DFT results

r²SCAN run on Ni12GaSn3 [P4/mmm] finished: electrons per atom (filled shells, Sn 5s) = 1.5, band centre from the Fermi level (filled shells, Sn 5s) = -8.48 eV, electrons per atom (filled shells, Sn 5p) = 2.9, band centre from the Fermi level (filled shells, Sn 5p) = -4.54 eV
r²SCAN run on Y2Ni5Si4 [Fmmm] finished: electrons per atom (filled shells, Y 4d) = 2.2, band centre from the Fermi level (filled shells, Y 4d) = -2.72 eV, electrons per atom (filled shells, Ni 3d) = 8.9, band centre from the Fermi level (filled shells, Ni 3d) = -2.46 eV, electrons per atom (filled shells, Si 3p) = 3.1, band centre from the Fermi level (filled shells, Si 3p) = -3.94 eV
r²SCAN run on lanthanum manganese nitride (LaMnN3) [C2/m] finished: electrons per atom (filled shells, La 5d) = 1.5, band centre from the valence band top (filled shells, La 5d) = -3.18 eV, electrons per atom (filled shells, La 4f) = 0.2, band centre from the valence band top (filled shells, La 4f) = -1.91 eV, electrons per atom (filled shells, Mn 3d) = 5.4, band centre from the valence band top (filled shells, Mn 3d) = -2.38 eV
r²SCAN run on Zr2RhPd intermetallic [Pmc21] finished: electrons per atom (filled shells, Zr 4d) = 2.9, band centre from the Fermi level (filled shells, Zr 4d) = -2.44 eV, electrons per atom (filled shells, Rh 4d) = 8.3, band centre from the Fermi level (filled shells, Rh 4d) = -3.00 eV, electrons per atom (filled shells, Pd 4d) = 9.2, band centre from the Fermi level (filled shells, Pd 4d) = -4.02 eV
r²SCAN run on Mg6Ga5Sn intermetallic [Cmmm] finished: electrons per atom (filled shells, Sn 5p) = 3.3, band centre from the Fermi level (filled shells, Sn 5p) = -3.18 eV
r²SCAN run on cesium thallium ytterbium fluoride (Cs2TlYbF6) [Fm-3m] finished: electrons per atom (filled shells, Cs 5p) = 5.9, band centre from the valence band top (filled shells, Cs 5p) = -7.20 eV, electrons per atom (filled shells, Tl 6s) = 1.8, band centre from the valence band top (filled shells, Tl 6s) = -2.47 eV, electrons per atom (filled shells, Tl 6p) = 0.5, band centre from the valence band top (filled shells, Tl 6p) = -4.22 eV
r²SCAN run on barium titanium oxide (Ba4Ti3O10) [Fmm2] finished: electrons per atom (filled shells, Ba 5p) = 5.9, band centre from the valence band top (filled shells, Ba 5p) = -10.34 eV, electrons per atom (filled shells, Ti 3d) = 2.0, band centre from the valence band top (filled shells, Ti 3d) = -2.78 eV, electrons per atom (filled shells, O 2p) = 5.1, band centre from the valence band top (filled shells, O 2p) = -1.86 eV
r²SCAN run on Ca2InAl intermetallic [P4/mmm] finished: electrons per atom (filled shells, In 5s) = 1.6, band centre from the Fermi level (filled shells, In 5s) = -5.38 eV, electrons per atom (filled shells, In 5p) = 2.8, band centre from the Fermi level (filled shells, In 5p) = -1.64 eV, electrons per atom (filled shells, Al 3p) = 2.7, band centre from the Fermi level (filled shells, Al 3p) = -1.50 eV
r²SCAN+rVV10 run on C10H9NO3 [P-1] finished: electrons per atom (filled shells, C 2p) = 2.6, band centre from the valence band top (filled shells, C 2p) = -4.60 eV, electrons per atom (filled shells, H 1s) = 0.6, band centre from the valence band top (filled shells, H 1s) = -5.22 eV, electrons per atom (filled shells, O 2p) = 4.5, band centre from the valence band top (filled shells, O 2p) = -3.37 eV
r²SCAN run on PdPt3In intermetallic [Pnma] finished: electrons per atom (filled shells, Pd 4d) = 9.3, band centre from the Fermi level (filled shells, Pd 4d) = -2.67 eV, electrons per atom (filled shells, Pt 5d) = 9.0, band centre from the Fermi level (filled shells, Pt 5d) = -3.08 eV, electrons per atom (filled shells, In 5s) = 1.1, band centre from the Fermi level (filled shells, In 5s) = -6.79 eV
r²SCAN+rVV10 run on rubidium potassium scandium iodide (RbK2ScI6) [R3] finished: electrons per atom (filled shells, Rb 4p) = 6.0, band centre from the valence band top (filled shells, Rb 4p) = -9.71 eV, electrons per atom (filled shells, K 3p) = 6.0, band centre from the valence band top (filled shells, K 3p) = -12.60 eV, electrons per atom (filled shells, Sc 3d) = 1.6, electrons per atom (filled shells, I 5p) = 5.6
r²SCAN run on Ti4NbRh5 intermetallic [P4/mmm] finished: electrons per atom (filled shells, Ti 3d) = 2.8, band centre from the Fermi level (filled shells, Ti 3d) = -2.71 eV, electrons per atom (filled shells, Nb 4d) = 4.1, band centre from the Fermi level (filled shells, Nb 4d) = -2.31 eV, electrons per atom (filled shells, Rh 4d) = 8.3, band centre from the Fermi level (filled shells, Rh 4d) = -3.44 eV